First-principles data

We ran DD-PBE0 on HSE06 geometries on a Ga_{Al}-O_{N} pair in wurtzite AlN [P6_3mc] (charge 0, spin 1/2, about Cs symmetry, nucleus: Al with 4 N at 1.89 to 1.90 Å, 5.34 Å from the atom with the most spin, mean of 2 alike) (remark: this charge is never the stable one) and found that its quadrupole coupling eQVzz/h of ²⁷Al is 1.46 MHz and its net spin on the atom (in its Voronoi cell) is 0.003 electrons.